compound & space group & functional & result \\
\hline
orthorhombic Sn$_{5}$Rh$_{3}$Sr$_{2}$ & Ibam & r²SCAN & nearest neighbours (Rh–Sn) 2.63 Å; nearest neighbours (Sr–Sn) 3.27 Å \\
In3Sn2Bi2 & Immm & r2SCAN+rVV10 & plasma frequency 7.52 eV; rms Fermi velocity 11.1 ×10⁵ m/s; resistivity times mean free path 10.4 ×10⁻¹⁶ Ω m²; lowest plasma frequency 6.94 eV; highest plasma frequency 7.86 eV; resistivity times mean free path along best axis 9.40 ×10⁻¹⁶ Ω m² \\
CaMn2I6 & P-31m & r2SCAN+U+rVV10 & energy above hull 11 meV/atom; density 4.65 g/cm³; formation energy with spin-orbit coupling -1.152 eV/atom \\
rhombohedral ordered Hg$_{0.5}$Zn$_{0.5}$S & R3m & r²SCAN & hole mass (in the ab plane) 0.54 m_e; hole mass (along c) 2.0 m_e \\
Hg3AsI3 & Pm & r2SCAN + SOC & valence spin splitting 10 meV; valence spin splitting coefficient α 0.95 eV Å; conduction spin splitting 11 meV; conduction spin splitting coefficient α 0.83 eV Å \\
tetragonal In$_{6}$NiSr & P4/mmm & r²SCAN & reflectance (450 nm) 65 %; reflectance (550 nm) 64 %; reflectance (633 nm) 63 %; reflectance (650 nm) 63 % \\
cubic ZnPd$_{2}$Ti & Fm$\bar{3}$m & r²SCAN & interband ε2 (3 eV) 13; interband ε2 (5 eV) 7.4 \\
hexagonal Al$_{3}$IrNi$_{2}$Sc$_{3}$ & P$\bar{6}$2m & r²SCAN & formation energy -0.72 eV per atom \\
Li2UGeSe4 & P2/m & r²SCAN & electron mass (along b) 3.2 m_e; electron mass (at 2° from a) 4.7 m_e \\
triclinic C$_{18}$H$_{12}$BrN$_{5}$O & P$\bar{1}$ & r2SCAN+rVV10 & energy above hull 323 meV/atom; cohesive energy 5.23 eV/atom; density 1.70 g/cm³ \\
monoclinic Cs$_{2}$AgC$_{2}$O$_{6}$ & C2/m & r²SCAN & electron mass (along b) 0.18 m_e \\
Pt3AgB & Imm2 & r²SCAN & colour CIELAB (L*) 80; colour CIELAB (a*) 0.00; colour CIELAB (b*) 8; colour CIELAB (C*) 8 \\